With DFT (r2SCAN), we obtain for Al3Sn2F17 (space group C2/c) a first-stage gravimetric F2 release capacity of 5.9 %.